Calculations on α-Ga2O3 in space group R-3c with Ta on 1.56% of its Ga sites, N(Ta) = 6.5×10²⁰ cm⁻³ (periodic array of neutral dopants, at the undoped r2SCAN lattice, site symmetry 1) with r²SCAN (remark: not checked against measurements; another form is close in energy, and other methods may prefer it) yield an interatomic distance from Ta averaged over its first nearest neighbors (1NN) of 2.044 Å, a minimum nearest-neighbor bond length d_min of Ta of 1.920 Å, a length of the longest bond between tantalum and its nearest neighbours of 2.116 Å, a deviation of the tantalum position from the ideal site of 0.05 Å, a net magnetisation per impurity atom of 1.01 μB and a mean NN distance dNN of the replaced atom (undoped host) of 1.999 Å.